Computed values

Within r2SCAN, Ge1 Ni3 (P6_3/mmc, hexagonal) is found to have a zz component of the Ni electric-field-gradient tensor in its principal axis system of -1.57 ×10²¹ V/m², an asymmetry parameter η of the Ni EFG tensor of 0.60, a magnitude of the Ni quadrupole coupling constant of 6.14 MHz, a highest Ni NQR frequency of 3.25 MHz, a zz component of the Ge electric-field-gradient tensor in its principal axis system of -2.34 ×10²¹ V/m² and an asymmetry parameter η of the Ge EFG tensor of 0.00.
Ga1 Pd2 Pt8 (C2/m, monoclinic) was studied in r2SCAN, where its worst-axis ρ0λ equals 14.1 ×10⁻¹⁶ Ω m².